First-principles data

Task: estimate the PBEsol on HSE06 geometries result for the N_As-V_Ga associate in gallium arsenide (charge -2, spin 1/2, about C1 symmetry, nucleus: As with 3 Ga at 2.44 to 2.47 Å, with the most spin).
Answer: quadrupole coupling eQVzz/h of ⁷⁵As 34.0 MHz and net spin on the atom (in its Voronoi cell) 0.217 electrons